Calculated properties

rev-vdW-DF2 run on surface reaction Ru(cyclo[CCHCHCHCHCH])(chd)(ads) → Ru(chd)(ads) + cyclo[CCHCHCHCHCH](ads) on Ru(10-15), chd: 1,3-cyclohexadiene finished: r(Ru···C) of the scissile bond in the transition structure = 3.15 Å, rigid-slab imaginary frequency at the first-order saddle point, given as a positive number = 47 cm^-1, transition-state net Bader charge of the adsorbate = -0.53 e, zero-point energy contribution to the forward activation barrier = 0.02 eV